At the r²SCAN level, Mn2Se4Zr [P4122, no. 91] shows a n(Mn 3d) per atom summed over filled states of 5.3, a barycentre of the filled part of the Mn 3d band referenced to the valence band edge Ev of -3.08 eV, a n(Zr 4d) per atom summed over filled states of 2.6, a n(Se 4p) per atom summed over filled states of 4.9 and a barycentre of the filled part of the Se 4p band referenced to the valence band edge Ev of -2.99 eV. According to r²SCAN, Al3Ga2O8 [C2/m, no. 12] has a n(Ga 4s) per atom summed over filled states of 0.5, an occupied Ga 4s band centre relative to EF of -6.07 eV, a n(Ga 4p) per atom summed over filled states of 0.8, an occupied Ga 4p band centre relative to EF of -3.90 eV, a n(Al 3p) per atom summed over filled states of 0.6 and an occupied Al 3p band centre relative to EF of -3.89 eV. At the r2SCAN+rVV10 level, Cs3NaS6Th2 [C2/m, no. 12] shows a n(Cs 5p) per atom summed over filled states of 6.0, a barycentre of the filled part of the Cs 5p band referenced to the valence band edge Ev of -7.54 eV, a n(Th 6d) per atom summed over filled states of 2.2, a n(Th 5f) per atom summed over filled states of 0.6, a barycentre of the filled part of the Th 5f band referenced to the valence band edge Ev of -0.52 eV and a n(S 3p) per atom summed over filled states of 4.9. According to r²SCAN, Y4MgAl3 [P4/mmm] has a n(Y 4d) per atom summed over filled states of 2.3, an occupied Y 4d band centre relative to EF of -1.77 eV, a n(Al 3p) per atom summed over filled states of 2.3 and an occupied Al 3p band centre relative to EF of -2.01 eV. According to r2SCAN+rVV10, AgRh4Te8 [F-43m, no. 216] has a n(Ag 4d) per atom summed over filled states of 9.8, an occupied Ag 4d band centre relative to EF of -4.94 eV, a n(Rh 4d) per atom summed over filled states of 8.3, an occupied Rh 4d band centre relative to EF of -2.72 eV, a n(Te 5s) per atom summed over filled states of 1.8 and an occupied Te 5s band centre relative to EF of -11.56 eV. According to r²SCAN, AcCu2H6K [C2/c, no. 15] has a n(K 3p) per atom summed over filled states of 6.0, a barycentre of the filled part of the K 3p band referenced to the valence band edge Ev of -14.01 eV, a n(Ac 6d) per atom summed over filled states of 1.9, a barycentre of the filled part of the Ac 6d band referenced to the valence band edge Ev of -2.75 eV, a n(Ac 5f) per atom summed over filled states of 0.4 and a barycentre of the filled part of the Ac 5f band referenced to the valence band edge Ev of -2.54 eV. According to r²SCAN, Co3CuY3 [Cmcm, no. 63] has a n(Y 4d) per atom summed over filled states of 2.2, an occupied Y 4d band centre relative to EF of -2.04 eV, a n(Co 3d) per atom summed over filled states of 7.9, an occupied Co 3d band centre relative to EF of -2.11 eV, a n(Cu 3d) per atom summed over filled states of 9.7 and an occupied Cu 3d band centre relative to EF of -3.21 eV. According to r²SCAN, O4PdZn2 [P4122, no. 91] has a n(Zn 3d) per atom summed over filled states of 9.9, a barycentre of the filled part of the Zn 3d band referenced to the valence band edge Ev of -4.43 eV, a n(Pd 4d) per atom summed over filled states of 7.9, a barycentre of the filled part of the Pd 4d band referenced to the valence band edge Ev of -3.72 eV, a n(O 2p) per atom summed over filled states of 5.1 and a barycentre of the filled part of the O 2p band referenced to the valence band edge Ev of -3.21 eV. According to r2SCAN+rVV10, GePb5Se6 [C2/m, no. 12] has a n(Pb 6s) per atom summed over filled states of 1.9, a barycentre of the filled part of the Pb 6s band referenced to the valence band edge Ev of -7.69 eV, a n(Pb 6p) per atom summed over filled states of 1.6, a n(Ge 4s) per atom summed over filled states of 1.9, a barycentre of the filled part of the Ge 4s band referenced to the valence band edge Ev of -7.10 eV and a n(Ge 4p) per atom summed over filled states of 1.8. According to r²SCAN, PdInIrO6 [P-31c] has a n(Ir 5d) per atom summed over filled states of 6.3, an occupied Ir 5d band centre relative to EF of -4.62 eV, a n(O 2p) per atom summed over filled states of 4.8 and an occupied O 2p band centre relative to EF of -4.32 eV. According to r²SCAN, Ti6FeAs2 [P-62m] has a n(As 4p) per atom summed over filled states of 3.9 and an occupied As 4p band centre relative to EF of -4.10 eV. According to r²SCAN, Pd4SbSn3Sr2 [P-4m2, no. 115] has a n(Pd 4d) per atom summed over filled states of 9.4, an occupied Pd 4d band centre relative to EF of -3.29 eV, a n(Sn 5s) per atom summed over filled states of 1.5, an occupied Sn 5s band centre relative to EF of -7.50 eV, a n(Sn 5p) per atom summed over filled states of 2.9 and an occupied Sn 5p band centre relative to EF of -2.77 eV. At the r2SCAN+rVV10 level, Se5Tl2U2 [Cmce, no. 64] shows a n(Tl 6s) per atom summed over filled states of 1.9, a barycentre of the filled part of the Tl 6s band referenced to the valence band edge Ev of -4.71 eV, a n(Tl 6p) per atom summed over filled states of 0.9, a n(U 6d) per atom summed over filled states of 2.4, a n(U 5f) per atom summed over filled states of 2.9 and a barycentre of the filled part of the U 5f band referenced to the valence band edge Ev of -0.84 eV. According to r2SCAN+rVV10, AgBi2Y [P4/nmm, no. 129] has a n(Y 4d) per atom summed over filled states of 2.1, an occupied Y 4d band centre relative to EF of -2.41 eV, a n(Ag 4d) per atom summed over filled states of 9.8, an occupied Ag 4d band centre relative to EF of -4.98 eV, a n(Bi 6s) per atom summed over filled states of 1.7 and an occupied Bi 6s band centre relative to EF of -11.13 eV. At the r²SCAN level, Ga2La2Pt3 [Cmcm, no. 63] shows a n(Ga 4s) per atom summed over filled states of 1.1, an occupied Ga 4s band centre relative to EF of -6.67 eV, a n(Ga 4p) per atom summed over filled states of 2.1 and an occupied Ga 4p band centre relative to EF of -3.27 eV. At the r²SCAN level, AsPd5Zn [P4/mmm, no. 123] shows a n(Pd 4d) per atom summed over filled states of 9.3, an occupied Pd 4d band centre relative to EF of -2.67 eV, a n(Zn 3d) per atom summed over filled states of 10, an occupied Zn 3d band centre relative to EF of -6.76 eV, a n(As 4s) per atom summed over filled states of 1.6 and an occupied As 4s band centre relative to EF of -12.11 eV.